Computed values

Na2HgGeS4 (space group I-4) | r2SCAN | shear modulus 9 GPa | Young's modulus 25 GPa
Ni5Ge3 (space group R-3m) | r2SCAN | shear modulus 19 GPa | Young's modulus 54 GPa
Sr4Bi2Te (space group I-42d) | r2SCAN+rVV10 | shear modulus 21 GPa | Young's modulus 53 GPa
BeAlGe2AsTe (space group P3m1) | r2SCAN+rVV10 | shear modulus 45 GPa | Young's modulus 111 GPa
Hf5Ge3 (space group P6_3/mcm) | r2SCAN | shear modulus 83 GPa | Young's modulus 208 GPa
SrCa3Ni13 (space group R3m) | r2SCAN | shear modulus 47 GPa | Young's modulus 124 GPa
TiNi2Cd3 (space group Fd-3m) | r2SCAN | shear modulus 46 GPa | Young's modulus 122 GPa
SbO2(OH)·H2O (space group P21) | r2SCAN+rVV10 | shear modulus 49 GPa | Young's modulus 121 GPa
TiSn5O12 (space group P2/c) | r2SCAN+rVV10 | shear modulus 92 GPa | Young's modulus 240 GPa
Ni8IrAl8Si2 (space group R3m) | r2SCAN | shear modulus 79 GPa | Young's modulus 206 GPa
Li2Sc2Zr5N8 (space group P3m1) | r2SCAN | shear modulus 145 GPa | Young's modulus 351 GPa
RbLa4InTe4 (space group C2/m) | r2SCAN+rVV10 | shear modulus 20 GPa | Young's modulus 52 GPa
Be5Ge2Si3N10 (space group P2_1) | r2SCAN | shear modulus 177 GPa | Young's modulus 422 GPa
PrC12Br2 (space group Imma) | r2SCAN+rVV10 | shear modulus 62 GPa | Young's modulus 149 GPa
YInS2 (space group C2) | r2SCAN+rVV10 | shear modulus 21 GPa | Young's modulus 53 GPa
Ag3RhF6 (space group C2/m) | r2SCAN | shear modulus 11 GPa | Young's modulus 32 GPa
Zr18O4N17 (space group C2/m) | PBEsol | shear modulus 118 GPa | Young's modulus 296 GPa
Hf5AgSn3 (space group P6_3/mcm) | r2SCAN | shear modulus 60 GPa | Young's modulus 155 GPa
GaO (space group Pbca) | r2SCAN | shear modulus 49 GPa | Young's modulus 124 GPa
ZnSbO3Cl (space group R-3) | r2SCAN+rVV10 | shear modulus 12 GPa | Young's modulus 32 GPa
SnGe3O6 (space group R3) | r2SCAN | shear modulus 27 GPa | Young's modulus 67 GPa
CsNb2AsSe2 (space group P-6m2) | r2SCAN+rVV10 | shear modulus 43 GPa | Young's modulus 111 GPa
Hg3Pd2Ir3Te6 (space group Cmcm) | r2SCAN | shear modulus 25 GPa | Young's modulus 68 GPa
PdV2O6 (space group P-1) | r2SCAN+U | shear modulus 45 GPa | Young's modulus 113 GPa